Simulation summary

At the PET-OMAD-S (machine-learned potential) level, YSc2N3 (space group Pmmn) shows a lowest optical phonon at the zone centre (negative if imaginary) of 127.8 cm⁻¹.

At the PET-MAD-S 1.6 (machine-learned potential) level, Pb₆S₂SeTe₃ (space group C2/m) shows a lowest optical phonon at the zone centre (negative if imaginary) of 19.85 cm⁻¹.

According to DFT (PBEsol), Zr₂FeSi₂ (space group C2/m) has a lowest optical phonon at the zone centre (negative if imaginary) of 131.3 cm⁻¹.

According to PET-OMAD-S+D3(BJ) (machine-learned potential), YTaIr₂Sb₂ (space group Pmn2₁) has a lowest optical phonon at the zone centre (negative if imaginary) of 73.79 cm⁻¹.

According to PET-OMAD-S (machine-learned potential), Rb2NaP (space group P63/mmc) has a lowest optical phonon at the zone centre (negative if imaginary) of 52.97 cm⁻¹.

At the DFT (PBEsol) level, Ti₄AuZnC₂ (space group P6̄m2) shows a lowest optical phonon at the zone centre (negative if imaginary) of 59.71 cm⁻¹.

According to DFT (PBEsol), VSiSb (space group P4/nmm) has a lowest optical phonon at the zone centre (negative if imaginary) of 128.1 cm⁻¹.

At the DFT (PBEsol) level, ScGaAl (space group Pnma) shows a lowest optical phonon at the zone centre (negative if imaginary) of 80.76 cm⁻¹.

According to PET-OMat-S (machine-learned potential), Rh₂ZnB (space group Cmcm) has a lowest optical phonon at the zone centre (negative if imaginary) of 110.1 cm⁻¹.

At the DFT (PBEsol) level, La₆PS₅ (space group C2/m) shows a lowest optical phonon at the zone centre (negative if imaginary) of 93.01 cm⁻¹.

At the SevenNet-0 (machine-learned potential) level, V₃Ru₂Fe₂ (space group R3̄m) shows a lowest optical phonon at the zone centre (negative if imaginary) of 102.0 cm⁻¹.

According to DFT (PBEsol), La4AgZn2Al (space group R-3m) has a lowest optical phonon at the zone centre (negative if imaginary) of 54.54 cm⁻¹.

According to SevenNet-l3i5+D3(BJ) (machine-learned potential), WMoSe₂Te₂ (space group C2/m) has a lowest optical phonon at the zone centre (negative if imaginary) of 13.62 cm⁻¹.

At the DFT (PBEsol) level, WRh₃Al₂ (space group P4/mmm) shows a lowest optical phonon at the zone centre (negative if imaginary) of 107.0 cm⁻¹.

According to DFT (PBEsol), CaLaSe₂ (space group I4₁/amd) has a lowest optical phonon at the zone centre (negative if imaginary) of 70.88 cm⁻¹.

At the DFT (PBEsol) level, GaAl₃As₂Sb₂ (space group P3m1) shows a lowest optical phonon at the zone centre (negative if imaginary) of 41.22 cm⁻¹.